Simulation summary

compound	space group	case	method	remark	result
HgZn7S6Te2	P3m1	+2% biaxial strain in the (0001) plane	DFT-PBEsol	doubtful: the gap is so narrow that the bands may be crossed or inverted	calculated smallest direct gap 0.108 eV
AuKRbAs	P2_1/m	cell parameters taken from RbKAgAs	DFT-PBEsol	-	lowest optical phonon at the zone centre (negative if imaginary) 44.72 cm⁻¹
VTiC	I4_1md	-	DFT-HSE06	-	density of states within about 0.4 eV of the Fermi level 0.410 states/eV per atom
BaAuIn	P-6m2	on the lattice of BaPdIn	DFT-PBEsol	without LO-TO splitting	highest zone-center phonon frequency 165 cm⁻¹
CoFrF6	R-3	cell parameters taken from FrRhF6	DFT-r2SCAN	-	mean distance to the nearest neighbour 1.933 Å; mean distance from the Co site to its 6 nearest neighbours 1.751 Å
Cd4Mg2SeTe5	P3m1	-	PET-MAD-S 1.6 (machine-learned potential)	-	volume 34 Å³ per atom
iron carbodiimide	R-3m	-	r2SCAN+rVV10	-	net magnetic moment 0.0 μB per atom
NbVMo2	Fm-3m	-	PBEsol+DMFT	-	largest lasting moment of a d shell in the paramagnet 0.113 μB; largest instantaneous moment of a d shell 1.837 μB; mass enhancement of the quasiparticles 1.132
NiCoAl4	P2/m	-	DFT-PBEsol	-	density of states within about 0.4 eV of the Fermi level 0.292 states/eV per atom; highest zone-centre vibration of the computed cell 458.8 cm⁻¹
Zn3MgS2Te2	Amm2	-	PBEsol+D3(BJ)	-	bulk modulus 61 GPa
Rb2Ca2PAs	P4mm	-	PET-OMat-S (machine-learned potential)	-	shear modulus (Hill average) 11.05 GPa; Young's modulus (Hill average) 28.29 GPa; elastic constant C11 44.22 GPa; elastic constant C12 6.33 GPa; elastic constant C13 14.44 GPa; elastic constant C33 34.04 GPa
TcRb2CsO4	I-4	-	DFT-HSE06	-	calculated smallest direct gap 2.533 eV
AgPdC2	P6_3/mmc	-	LDA (VWN)	-	density of states within about 0.2 eV of the Fermi level 0.516 states/eV per atom
InGaSbAs	Pmc21	-	DFT-PBEsol	metallic, and in good metals electrons carry most of the heat; the lattice part leaves out scattering by electrons, so may be too high	lowest optical phonon at the zone centre (negative if imaginary) 30.42 cm⁻¹; mean lattice thermal conductivity at 300 K 9.703 W/(m K); mean lattice thermal conductivity at 300 K with a single isotope of each element 9.757 W/(m K)
Sr2IrH5	I4mm	-	DFT (LDA)	-	volume 13 Å³ per atom
In4GeSb2Se	I-42m	-	DFT-HSE06	doubtful: the gap is so narrow that the bands may be inverted	mean electron effective mass 0.02 electron masses